Calculated properties

r²SCAN predicts that F diffusion along the coincidence interface of Cu(111) with N-terminated TiN(111) (matched at 4:3 surface cells, rotated by 30°, TiN strained by -2.4% and -2.4%) (remark: this method missed its lab check; an idealized interface) has an energy of the substitutional F above the most stable state of F there of 0.00 eV and an energy of the pair of substitutional F and a vacancy on Cu sites above the most stable state of F there of 0.08 eV.